DFT results

monoclinic HfO2 (space group P21/c), Ru on Hf's site, net spin 2 μB at charge +2 and 3 μB at charge +1 by DD-r2SCAN (remark: a lower electronic state was found; the host also self-traps holes; such values missed their lab check) -> E_abs for hole photoemission to the valence band from q = +2 (vertical) 2.18 eV